Calculated properties

Compound  Space group  Case  Theory  Remark  Surface energy [J/m2]
Tl2Sb2O(AsO4)2  P21/c  (001) surface  r2SCAN  -  0.19
Se3Te3(12-32)  #148  -  r²SCAN+rVV10  -  0.26
AlFe5S8(0001)  #156  -  r2SCAN  -  0.04
Al3AsBiGa2Sb3(301)  #1  -  r2SCAN  -  0.60
CaN2O2Y3(105)  #139  -  r2SCAN  -  1.42
Ag3Au3Nb2Te8  R3m  (0001) surface  r²SCAN+rVV10  may be polar  0.57
AsIZn2(013)  #33  -  r2SCAN  -  0.30
Hf3CN  Fddd  (100) surface  r2SCAN  -  1.94
NaBi2NbO6  Pa-3  (111) surface  r²SCAN+U  perhaps lowered by a distortion  0.67
AsIrLi2(331)  #216  -  r2SCAN  -  0.53
Bi2Pb3Te6(11-21)  #151  -  r²SCAN+rVV10  -  0.40
AlO3Sc4(10-13)  #194  -  r2SCAN  -  1.23
SbTe4  C2/m  (20-3) surface  r²SCAN+rVV10  perhaps lowered by a distortion  0.24
AmCuO2(0001)  #194  -  r²SCAN+U  may be polar  0.94
Na3O15Si6Y(001)  #12  -  r2SCAN  may be polar  1.22
C3Ca2MgO9(0001)  #159  -  r2SCAN  -  0.80